Calculated properties

Crystal  Symmetry  Method  Result  expt.
B1 indium nitride  -  r²SCAN  density 8.48 g/cm³; energy above competing phases 169 meV/atom; cohesive energy 3.52 eV/atom  InN (P63mc): density 6.81 g/cm³ (298 K), cohesive energy 175.2 kcal/mol
La3BiTe2 (lanthanum bismuth telluride)  P-3m1, trigonal  r²SCAN+rVV10  density 7.03 g/cm³; energy above competing phases 7 meV/atom; cohesive energy 5.02 eV/atom; states at Fermi level 0.48 per eV per atom  -
Hf8C3N2  C2/m, monoclinic  r²SCAN  density 12.88 g/cm³; energy above competing phases 18 meV/atom; cohesive energy 7.61 eV/atom; states at Fermi level 0.37 per eV per atom  -
intermetallic Mn2Fe3Ga3  Pmmm, orthorhombic  r²SCAN  density 7.80 g/cm³; energy above competing phases 48 meV/atom; cohesive energy 3.75 eV/atom; states at Fermi level 0.52 per eV per atom  -